Computed values

When the nitrogen–germanium complex (N_i–Ge_Ga) in wurtzite gallium mononitride (charge +1, C1 but nearly Cs symmetry) is calculated with r²SCAN, the N-N bond distance at the defect site is 1.339 Å and the total magnetic moment (spin contribution) is 1 μB. We ran PBEsol at r2SCAN's lattice on the nitrogen–nitrogen complex (N_i–N_i) in 2H-aluminium nitride (charge -1, C1 symmetry) (remark: the defect has a further local mode, which wasn't calculated) and found that its shortest N–N bond length at the defect is 1.334 Å.